DFT results

When Bi4Ge5BO17F (P1, No. 1) is calculated with HSE06, the strength of the strongest infrared line in HSE06 is 1493 km/mol per formula unit, the strength per volume of all the infrared lines in HSE06 is 54.68 km/mol per Å³, the share of the strongest infrared line in the strength of all, in HSE06 is 7 % and the highest vibration at Γ, without the longitudinal shift, in HSE06 is 1068 cm⁻¹.